CdI2-type TiTe<sub>2</sub>, ultrathin sheet, 1 layer
functional: PBE+D3(BJ)
mean density of states in a window of roughly ±0.2 eV centred on E<sub>F</sub>: 0.493 states/eV per atom

Si<sub>2</sub>CGe (space group P-4m2), (100) surface plane, 12.2 Å film
functional: PBE
mean density of states in a window of roughly ±0.2 eV centred on E<sub>F</sub>: 0.133 states/eV per atom

Pt2Mo-type VNi<sub>2</sub> (space group Immm), (010) surface plane, 7.0 Å film
functional: r2SCAN
mean density of states in a window of roughly ±0.2 eV centred on E<sub>F</sub>: 1.162 states/eV per atom

CoNiB<sub>2</sub> (space group Amm2), (010) surface plane, 8.6 Å film
functional: PBEsol
mean density of states in a window of roughly ±0.2 eV centred on E<sub>F</sub>: 0.514 states/eV per atom

NbSiC<sub>2</sub> (space group R3m)
functional: PBEsol
mean density of states in a window of roughly ±0.2 eV centred on E<sub>F</sub>: 0.458 states/eV per atom
average electron speed at the Fermi level: 3.427 10⁵ m/s

MnFeSSe (space group Pmm2), sheet, 2 layers
functional: r2SCAN
remark: doubtful: the cells may be in different spin or electronic states, so their differences needn't come from the stated change
mean density of states in a window of roughly ±0.2 eV centred on E<sub>F</sub>: 0.743 states/eV per atom
spin polarization near E<sub>F</sub>: -19.46 %
largest local spin magnetic moment μ<sub>spin</sub>: 3.599 μB

Ba<sub>3</sub>Al<sub>2</sub>Si<sub>2</sub> (space group Immm), (010) surface plane, 12.8 Å film
functional: PBE
mean density of states in a window of roughly ±0.2 eV centred on E<sub>F</sub>: 0.670 states/eV per atom

Mn (space group Fm-3m), (001) surface, 14.0 Å film
functional: PBEsol
remark: doubtful
mean density of states in a window of roughly ±0.2 eV centred on E<sub>F</sub>: 1.582 states/eV per atom

PdAu (space group P4/nmm), (110) surface plane, 4.0 Å film
functional: r2SCAN
mean density of states in a window of roughly ±0.2 eV centred on E<sub>F</sub>: 1.132 states/eV per atom

Al<sub>3</sub>Ni (space group Pm-3m)
functional: PBE
mean density of states in a window of roughly ±0.2 eV centred on E<sub>F</sub>: 0.485 states/eV per atom
average electron speed at the Fermi level: 6.989 10⁵ m/s

NaFeAs (space group P4/nmm), (100) surface plane, 9.8 Å film
functional: LDA
remark: doubtful
mean density of states in a window of roughly ±0.2 eV centred on E<sub>F</sub>: 0.966 states/eV per atom

YNi<sub>2</sub>B<sub>2</sub>C (space group I4/mmm), (100) surface plane, 5.3 Å film
functional: PBE
mean density of states in a window of roughly ±0.2 eV centred on E<sub>F</sub>: 0.539 states/eV per atom

CdMnSSe (space group R3m)
functional: PBE
remark: not the ground state; doubtful
mean density of states in a window of roughly ±0.2 eV centred on E<sub>F</sub>: 0.118 states/eV per atom
spin polarization near E<sub>F</sub>: 55.89 %

ScPt<sub>3</sub>, (111) surface slab, about 9 Å thick, with Al for the outermost Sc
functional: PBE
mean density of states in a window of roughly ±0.2 eV centred on E<sub>F</sub>: 0.919 states/eV per atom

rock-salt YSe (space group Fm-3m), (001) surface, 8.5 Å film
functional: optB86b-vdW
mean density of states in a window of roughly ±0.2 eV centred on E<sub>F</sub>: 0.406 states/eV per atom

MoAl12 (space group Im-3), (001) surface, 11.4 Å film
functional: PBE
mean density of states in a window of roughly ±0.2 eV centred on E<sub>F</sub>: 0.452 states/eV per atom